Calculated properties

We ran ωB97M-V//ωB97X-D3(BJ) on gaseous Cr(CO)4(NMe3)⁺ (cation of: tetracarbonyl(trimethylamine)chromium) (remark: a ground state's spin is unsure) and found that its GS spin multiplicity is 4.
When gaseous VCl3(NHtBu)⁻ (anion of: (tert-butylamido)trichlorovanadium) is calculated with ωB97M-V//ωB97X-D3(BJ), the GS spin multiplicity is 3.
When gaseous Re(CH3N(CH3)NH)F5 is calculated with ωB97M-V//ωB97X-D3(BJ), the GS spin multiplicity is 2.
We ran ωB97M-V//ωB97X-D3(BJ) on gaseous MoH(EtCp)2 and found that its GS spin multiplicity is 2.
We ran ωB97M-V//ωB97X-D3(BJ) on gaseous WCl3F2 and found that its GS spin multiplicity is 2.
When gaseous V(N(CH3)2)3(HCOO) is calculated with ωB97M-V//ωB97X-D3(BJ), the GS spin multiplicity is 2.
We ran ωB97M-V//ωB97X-D3(BJ) on gaseous Mn(OH)(acac)⁻ (anion of: (acetylacetonato)(hydroxo)manganese) (remark: spin-contaminated) and found that its GS spin multiplicity is 5.
We ran ωB97M-V//ωB97X-D3(BJ) on gaseous CoCp(NMe3) (name: (cyclopentadienyl)(trimethylamine)cobalt) and found that its GS spin multiplicity is 3.
We ran ωB97M-V//ωB97X-D3(BJ) on gaseous Pd(OH)(hfac)⁺ (cation of: (hexafluoroacetylacetonato)(hydroxo)palladium) and found that its GS spin multiplicity is 2.
We ran ωB97M-V//ωB97X-D3(BJ) on gaseous Mo(C2H5)2Cl2 and found that its GS spin multiplicity is 3.
When gaseous Mo(PH2)Cl4 is calculated with ωB97M-V//ωB97X-D3(BJ), the GS spin multiplicity is 2.
When gaseous Cr(C6H6)(CO)3⁺ (cation of: (benzene)tricarbonylchromium) is calculated with ωB97M-V//ωB97X-D3(BJ), the GS spin multiplicity is 2.
When gaseous Mo(CH3C(O)O)Cl4 is calculated with ωB97M-V//ωB97X-V, the GS spin multiplicity is 2.
When gaseous CrO(NH2)(OH)Cl2 is calculated with ωB97M-V//ωB97X-D3(BJ) (remark: spin-contaminated; hybrids probably favor this open-shell state too much), the GS spin multiplicity is 1.
When gaseous Co(Si(OH)3)Cp is calculated with ωB97M-V//ωB97X-D3(BJ) (remark: a ground state's spin is unsure), the GS spin multiplicity is 4.